trigonal Nb3S4 (#164)
functional: r2SCAN+rVV10
remark: metallic, and in good metals electrons carry most of the heat
K/μ: 1.64
longitudinal wave velocity: 5.00 km s⁻¹
transverse wave speed c_T: 2.90 km s⁻¹
mean sound speed: 3.21 km s⁻¹
T_Debye: 371 K
theoretical minimum κ_L: 0.90 W/m-K